Computed values

Task: estimate the rSCAN result for Cd3ZnS2Te2 (Pmm2) (remark: doubtful: it includes the strain energy of another functional's geometry).
Answer: formation energy per atom -0.6 eV/atom

Q: What does r²SCAN-L give for CaZnSn (P6_3/mmc) (remark: doubtful: it includes the strain energy of another functional's geometry)?
A: The formation energy per atom is -0.5 eV/atom.

Task: estimate the DFT (r2SCAN) result for ZrS (zirconium monosulfide) (P4/nmm).
Answer: formation energy per atom -1.7 eV/atom

Task: estimate the optB86b-vdW result for GeHf2SiSb2 (P-4m2).
Answer: formation energy per atom -0.5 eV/atom

Task: estimate the hybrid DFT (HSE06) result for TaV3Si2C2 (P3m1).
Answer: formation energy per atom -0.6 eV/atom

Q: What does DFT (PBEsol) give for YAgS2 (C2)?
A: The formation energy per atom is -1.4 eV/atom.

Task: estimate the TM result for BaNi3Ag2 (P6/mmm).
Answer: formation energy per atom 0.2 eV/atom

Q: What does PET-OMat-S (machine-learned potential) give for MgCd2ZnSe4 (P-42m)?
A: The formation energy per atom is -0.8 eV/atom.

Task: estimate the DFT (r2SCAN) result for In3PBi2 (P3m1).
Answer: formation energy per atom -0.1 eV/atom

Task: estimate the DFT (LDA) result for Ru2GeAl (P4/mmm).
Answer: formation energy per atom -0.5 eV/atom

Task: estimate the rev-vdW-DF2 result for PbHg4Se2Te3 (I-4m2).
Answer: formation energy per atom -0.1 eV/atom

Task: estimate the rev-vdW-DF2 result for HfZrSn2Te8 (I-4m2).
Answer: formation energy per atom -0.2 eV/atom

Q: What does PET-OMAD-S (machine-learned potential) give for Cd3MgS3Te (P3m1)?
A: The formation energy per atom is -0.7 eV/atom.

Task: estimate the hybrid DFT (HSE06) result for Ba2MoCuN (P4/mmm) (remark: doubtful: it includes the strain energy of another functional's geometry).
Answer: formation energy per atom 0.0 eV/atom

Task: estimate the vdW-DF3-opt1 result for Ge2TeS2Se (Cm).
Answer: formation energy per atom -0.2 eV/atom

Q: What does hybrid DFT (HSE06) give for BaPt4In (F-43m)?
A: The formation energy per atom is -0.6 eV/atom.